Ge2O3(SO4) in Pmn2_1
functional: r2SCAN+rVV10
effective mass of electrons in the layer plane: 0.47 mₑ
electron effective mass for density of states calculations: 0.57 mₑ
effective density of states in the conduction band at 300 K: 1.1e+19 per cm³
energy separation between the two lowest conduction bands: 1.74 eV
effective mass of a hole (m*h): 21 mₑ
effective hole mass in the layer plane: 25 mₑ

NaClO4·2H2O in P-1
functional: r2SCAN+rVV10
effective mass of electrons in the layer plane: 0.60 mₑ
electron effective mass for density of states calculations: 0.58 mₑ
effective density of states in the conduction band at 300 K: 1.1e+19 per cm³
energy separation between the two lowest conduction bands: 1.88 eV
effective mass of a hole (m*h): 19 mₑ
effective hole mass in the layer plane: 16 mₑ

FeCrO2Br2 in Pmm2
functional: r2SCAN+U+rVV10
effective mass of electrons in the layer plane: 1.5 mₑ
electron effective mass for density of states calculations: 4.1 mₑ
effective density of states in the conduction band at 300 K: 2.1e+20 per cm³
energy of the next same-spin conduction band above the lowest conduction band: 0.20 eV
E_CBM(opposite spin) − E_CBM: 0.05 eV
effective mass of a hole (m*h): 1.3 mₑ

PtSnF6 in C2/m
functional: r2SCAN+rVV10
effective mass of electrons in the layer plane: 1.6 mₑ
electron effective mass for density of states calculations: 5.2 mₑ
effective density of states in the conduction band at 300 K: 3e+20 per cm³
energy separation between the two lowest conduction bands: 2.52 eV
effective mass of a hole (m*h): 12 mₑ
effective hole mass in the layer plane: 19 mₑ

NdYNBr3 in C2/m
functional: r2SCAN+rVV10
effective mass of electrons in the layer plane: 1.5 mₑ
electron effective mass for density of states calculations: 1.5 mₑ
effective density of states in the conduction band at 300 K: 4.6e+19 per cm³
energy separation between the two lowest conduction bands: 1.34 eV
effective mass of a hole (m*h): 2.5 mₑ
effective hole mass in the layer plane: 1.7 mₑ

CuRe2O8 in P-1
functional: r2SCAN+rVV10
effective mass of electrons in the layer plane: 15 mₑ
electron effective mass for density of states calculations: 12 mₑ
effective density of states in the conduction band at 300 K: 9.9e+20 per cm³
energy of the next same-spin conduction band above the lowest conduction band: 1.82 eV
E_CBM(opposite spin) − E_CBM: 1.88 eV
effective mass of a hole (m*h): 5.6 mₑ

Gd2Sc2BI5 in C2/m
functional: r2SCAN+rVV10
effective mass of electrons in the layer plane: 1.5 mₑ
electron effective mass for density of states calculations: 4.0 mₑ
effective density of states in the conduction band at 300 K: 2e+20 per cm³
energy of the next same-spin conduction band above the lowest conduction band: 0.02 eV
effective mass of a hole (m*h): 1.2 mₑ
effective hole mass in the layer plane: 0.83 mₑ

C7H6ClN5Zn in P2_1/c
functional: r2SCAN+rVV10
effective mass of electrons in the layer plane: 15 mₑ
electron effective mass for density of states calculations: 11 mₑ
effective density of states in the conduction band at 300 K: 9.4e+20 per cm³
energy separation between the two lowest conduction bands: 0.00 eV
effective mass of a hole (m*h): 33 mₑ
effective hole mass in the layer plane: 35 mₑ

NiTeI2 in P2_1/m
functional: r2SCAN+U+rVV10
effective mass of electrons in the layer plane: 1.5 mₑ
electron effective mass for density of states calculations: 1.0 mₑ
effective density of states in the conduction band at 300 K: 2.7e+19 per cm³
energy of the next same-spin conduction band above the lowest conduction band: 0.16 eV
effective mass of a hole (m*h): 0.57 mₑ
effective hole mass in the layer plane: 0.43 mₑ

MgICl in P2_1/m
functional: r2SCAN+rVV10
effective mass of electrons in the layer plane: 0.34 mₑ
electron effective mass for density of states calculations: 0.38 mₑ
effective density of states in the conduction band at 300 K: 5.8e+18 per cm³
energy separation between the two lowest conduction bands: 0.32 eV
effective mass of a hole (m*h): 0.74 mₑ
effective hole mass in the layer plane: 0.54 mₑ

IrBrCl2 in Cm
functional: r2SCAN+rVV10
effective mass of electrons in the layer plane: 2.4 mₑ
electron effective mass for density of states calculations: 5.3 mₑ
effective density of states in the conduction band at 300 K: 3e+20 per cm³
energy separation between the two lowest conduction bands: 0.03 eV
effective mass of a hole (m*h): 2.3 mₑ
effective hole mass in the layer plane: 2.0 mₑ

PaAt4 in C2/m
functional: r2SCAN+rVV10
effective mass of electrons in the layer plane: 19 mₑ
electron effective mass for density of states calculations: 11 mₑ
effective density of states in the conduction band at 300 K: 9.1e+20 per cm³
energy of the next same-spin conduction band above the lowest conduction band: 0.02 eV
effective mass of a hole (m*h): 48 mₑ
effective hole mass in the layer plane: 33 mₑ